Calculated properties

gas-phase abstraction MoH2(EtCp)2 + CH3 → MoH(EtCp)2 + CH4 by ωB97X-D3(BJ) -> partial atomic charge (Hirshfeld) on Mo in product 1 0.36 e, C-H distance (new bond, second product) 1.10 Å, Mayer bond order between the newly bonded C and H atoms in the second product 1.00, Hirshfeld charge at the C center of the second product -0.17 e